Task: estimate the hybrid DFT (HSE06) result for AgAlSiTe3Se (P1) (remark: doubtful: it includes the strain energy of another functional's geometry).
Answer: alloy formation enthalpy from the I4̄ parent compounds AgAlSiTe₄ and AgAlSiSe₄ 8.963 meV per atom